DFT-PBEsol predicts that neutral V<sub>Ir</sub> in orthorhombic HfIrGe (Pnma, #62) (24-atom host supercell, chemical potentials taken from the elemental phases) has a formation energy of 2.02 eV. DFT-HSE06 gives neutral V<sub>Al</sub> (site 1 of 7) in monoclinic Al<sub>7</sub>P<sub>4</sub>As<sub>3</sub> (Cm, #8) (42-atom host supercell, chemical potentials taken from the elemental phases) a formation energy of 5.27 eV.